Simulation summary

a-In–Ga–Zn–O with cation ratio In:Ga:Zn = 5:1:3, O atom (bonded to 4 In; 2.96 Å from the defect) at an O vacancy (charge 0; the missing O was bonded to 3 In and 1 Zn; nearest metals In at 1.7 Å, In at 1.9 Å, Zn at 2.2 Å, In at 2.7 Å and In at 3.5 Å)
functional: LAK on r2SCAN geometries
remark: such values missed their lab check; a learned potential made the glass
quadrupole coupling C_Q of ¹⁷O: 2.40 MHz

substitutional N on the O site in amorphous Ga-Zn-O (Ga:Zn = 1:2), parent site O, CN = 4: Ga (1.87 Å), Zn (1.99, 2.20, 2.21 Å)
functional: DFT (r2SCAN)
remark: a learned potential made the glass; not checked against measurements, and a related check on crystals missed; a single hole may be bound too weakly; one site in one model
transition level below conduction band (0/-1): 0.75 eV
transition level above valence band (0/-1): 0.59 eV

bare Mo(110), N atom (in C2H6N; bonded to 2 C, and to 2 Mo of the surface) of the adsorbed product of the step SiMe3* → SiMe2* + Me* (earlier: SiMe3(NMe2) dissociates at its bond to NMe2), coverage 0.89 per nm²
functional: r2SCAN ΔSCF on r2SCAN+rVV10 geometries
remark: its lab check passed, but had no case like this; the product may have lower forms
core-level N 1s binding energy (from the Fermi level, calibrated to one measured line): 398.44 eV

Ga2O3 with an amorphous structure, O atom (bonded to 2 Ga; 3.01 Å from the defect) at an O vacancy holding one H (charge +1; as H on metal; the missing O was bonded to 4 Ga; nearest metals Ga at 1.8 Å, Ga at 2.1 Å, Ga at 2.2 Å, Ga at 2.3 Å and Ga at 3.4 Å)
functional: HSE06 on r2SCAN geometries
remark: such values missed their lab check; a learned potential made the glass
quadrupole coupling C_Q of ¹⁷O: -5.83 MHz